{"formula": "TmPt2In", "sg": "Fm-3m", "xc": "a learned potential, on a structure that the potential relaxed and DFT didn't", "MLIP-relaxed volume (no DFT relaxation) [Å^3/atom]": 18.42, "MLFF formation energy E_form of the MLFF-optimised structure without DFT re-optimisation [eV atom⁻¹]": -0.954, "ΔE_MLIP vs. competing phases (MLIP-relaxed, not DFT-relaxed) [meV/atom]": 46}
{"formula": "Bi2Te", "sg": "P-3m1", "xc": "a learned potential, on a structure that the potential relaxed and DFT didn't", "MLIP-relaxed volume (no DFT relaxation) [Å^3/atom]": 33.13, "MLFF formation energy E_form of the MLFF-optimised structure without DFT re-optimisation [eV atom⁻¹]": 0.002, "ΔE_MLIP vs. competing phases (MLIP-relaxed, not DFT-relaxed) [meV/atom]": 124}
{"formula": "Nb2P8O25", "sg": "R-3", "xc": "a learned potential, on a structure that the potential relaxed and DFT didn't", "MLIP-relaxed volume (no DFT relaxation) [Å^3/atom]": 13.00, "MLFF formation energy E_form of the MLFF-optimised structure without DFT re-optimisation [eV atom⁻¹]": -2.366, "ΔE_MLIP vs. competing phases (MLIP-relaxed, not DFT-relaxed) [meV/atom]": 85}
{"formula": "Nb2Be2Al", "sg": "Fdd2", "xc": "a learned potential, on a structure that the potential relaxed and DFT didn't", "MLIP-relaxed volume (no DFT relaxation) [Å^3/atom]": 13.32, "MLFF formation energy E_form of the MLFF-optimised structure without DFT re-optimisation [eV atom⁻¹]": -0.287, "ΔE_MLIP vs. competing phases (MLIP-relaxed, not DFT-relaxed) [meV/atom]": 16}